Calculated properties

1. In₂Al₂PAs₃ [Cmm2, orthorhombic]: MACE-MPA-0 (machine-learned potential) volume 25.5 Å³ per atom
2. SrCu₇O₁₂ (strontium copper oxide) [Im3̄, cubic], F(O) center, sublattice concentration 1/24: r2SCAN meta-GGA substitution energy -2.04 eV
3. ScMo₂Al₂In₂ intermetallic [Imm2, orthorhombic]: PBEsol+DMFT largest lasting moment of a d shell in the paramagnet 0.141 μB, largest instantaneous moment of a d shell 1.770 μB, mass enhancement of the quasiparticles 1.120
4. Ti₂AgAl₃ intermetallic [R3̄m, rhombohedral], Si(Al) center, sublattice concentration 1/12: rMS-RPBEl (remark: doubtful) net spin moment of the cell 5.503 μB
5. In3Ga3P2Sb4 [Cm], neutral Sb-on-Ga antisite (next to 2 P and 2 Sb), 36-atom cell, from the pure elements: DFT (PBEsol) formation energy 0.93 eV
6. BaIrSnGe [P4/nmm], (100) surface, 8.4 Å film: DFT (PBEsol) surface energy 0.68 J/m²
7. Ga₂Al₂AsSb₃ [P4̄m2, tetragonal], Zn(Ga) center, sublattice concentration 1/8: PET-OMat-S (machine-learned potential) substitution energy 0.31 eV
8. gamma2-Mn₅Al₈: r2SCAN meta-GGA formation energy -0.17 eV per atom [expt.: formation enthalpy -40.8 kcal/mol (298 K)]
9. Ba₂Pb intermetallic [Pnma, orthorhombic]: r2SCAN+rVV10 volume 44.0 Å³ per atom
10. Nb₄AlGeC₂(112̄0) surface [P6̄m2, hexagonal], film thickness 7.9 Å: r2SCAN+D3(BJ)-ATM work function 3.80 eV
11. lanthanum orthotantalate [Cmc2₁, orthorhombic], Gd(Ta) center, sublattice concentration 1/4: DFT (PBEsol) substitution energy 3.17 eV
12. KAuBr₃ (potassium gold bromide) [C2/m, monoclinic], (1 0 0)-oriented surface, film thickness 21.5 Å: HISS (remark: doubtful: it includes the strain energy of another functional's geometry) surface energy 0.13 J/m²
13. ZrTa₂Ir₉ intermetallic [P4/mmm, tetragonal], V(Ta)[0] center, vs. pure elements, 24 atoms/cell: r2SCAN meta-GGA formation energy 5.75 eV
14. CaNi₂In₂ intermetallic [C2/m, monoclinic], (0 1 0)-oriented surface, film thickness 7.9 Å: r2SCAN meta-GGA mean distance to the nearest neighbour 2.541 Å, distance between the film's outermost nuclei 6.179 Å, shortest distance between two atoms 2.311 Å
15. Au₃Sb₂ (gold antimonide) [P2₁/c, monoclinic], Ga(Au) center (6-fold site), sublattice concentration 1/18: r2SCAN meta-GGA density of states within about 0.4 eV of the Fermi level 0.349 states/eV per atom
16. SnSi₃ (tin silicide) [P3m1, trigonal]: r2SCAN+SOC density of states within about 0.4 eV of the Fermi level 0.070 states/eV per atom